First-principles data

[PET-OMat-S (machine-learned potential)] ordered CoGe1.5Si0.5 [Aem2] (remark: without LO-TO splitting): highest-frequency Γ mode without LO–TO splitting = 346 cm^-1
[rVV10] C4H2N2O4 [P21/c], at 6 GPa (remark: without LO-TO splitting): highest-frequency Γ mode without LO–TO splitting = 3092 cm^-1